| Formula | Space group | System | Method | Remark | Surface energy [J/m2] |
|---|---|---|---|---|---|
| (010) imiterite Ag<sub>2</sub>HgS<sub>2</sub> surface | - | 7.9 Å thick layer | r2SCAN+SOC | doubtful: it includes the strain energy of another functional's geometry | 0.50 |
| (11-20) ZrPtGe surface | P6<sub>3</sub>mc | 8.6 Å thick layer | r²SCAN | - | 1.95 |
| (110) Hf<sub>5</sub>CN<sub>4</sub> surface | C2/m | 6.0 Å thick layer | r²SCAN | - | 2.84 |
| Ta4CoSi | I422 | (100) surface, 12.2 Å film | HISS+SOC | doubtful: it includes the strain energy of another functional's geometry | 3.48 |
| (010) Mg<sub>4</sub>La<sub>2</sub>PtPd surface | Amm2 | 10.7 Å thick layer | HISS | doubtful: it includes the strain energy of another functional's geometry | 1.02 |
| (110) MnFePtNi<sub>3</sub> surface | P4mm | 5.6 Å thick layer | HSEsol | doubtful: it includes the strain energy of another functional's geometry | 1.98 |
| (100) Cs<sub>3</sub>H<sub>2</sub>F surface | I4/mmm | 6.5 Å thick layer | HSE06 | - | 0.23 |
| (010) Sc<sub>2</sub>Ag<sub>2</sub>SnS<sub>6</sub> surface | C2/m | 5.6 Å thick layer | PBEsol | - | 0.98 |
| Mg2Rh | I4/mmm | (110) surface, 6.7 Å film | PBEsol | - | 1.46 |
| (110) Ag<sub>2</sub>Cu surface | Fmmm | 7.6 Å thick layer | r²SCAN | - | 1.27 |
| Mn3Fe2Co2 | R-3m | (0001) surface, 13.9 Å film | r²SCAN | - | 2.47 |
| SrRuIrSi2 | I-4m2 | (100) surface, 12.5 Å film | r²SCAN | - | 1.87 |
| HfTiS4 | P21 | (100) surface, 5.8 Å film | r²SCAN | - | 0.32 |
| Na6AsBi | P-6m2 | (11-20) surface, 5.2 Å film | HSE06 | - | 0.28 |
| (110) Y<sub>2</sub>IrIn surface | P4/mmm | 12.1 Å thick layer | BEEF-vdW | doubtful: it includes the strain energy of another functional's geometry | 1.04 |
| (010) TiSiO<sub>4</sub> surface | Cmmm | 6.3 Å thick layer | PBEsol | - | 0.85 |
| (110) Au<sub>3</sub>Ag<sub>2</sub> surface | P4/m | 9.0 Å thick layer | EAM (force field) | - | 1.13 |
| (101) γ-ZrH surface | - | 10.8 Å thick layer | PBEsol | - | 1.68 |
| (0001) WCuAl surface | P3<sub>1</sub>12 | 6.4 Å thick layer | r²SCAN | - | 1.79 |
| (10-10) Mg<sub>6</sub>Pt<sub>2</sub>Ag surface | P-3m1 | 15.9 Å thick layer | PET-MAD-S 1.6 (machine-learned potential) | - | 1.09 |
| (11-20) Ti<sub>2</sub>Cr<sub>2</sub>C<sub>3</sub>N surface | R-3m | 7.3 Å thick layer | HISS | doubtful: it includes the strain energy of another functional's geometry | 2.75 |
| La2ZnPtO6 | R-3 | (11-20) surface, 11.4 Å film | SevenNet-0 (machine-learned potential) | - | 0.84 |
| (111) CuSn<sub>2</sub> surface | Fm-3m | 11.1 Å thick layer | PBEsol | - | 0.57 |
| (100) Mg<sub>5</sub>Sc<sub>3</sub> surface | I4/mmm | 12.6 Å thick layer | HSE06 | doubtful: it includes the strain energy of another functional's geometry | 1.03 |